Calculated properties

compound & symmetry & theory & bulk modulus [GPa] \\
\hline
Al$_{4}$BiSb$_{3}$ & I-42m & DFT (r2SCAN) & 53 \\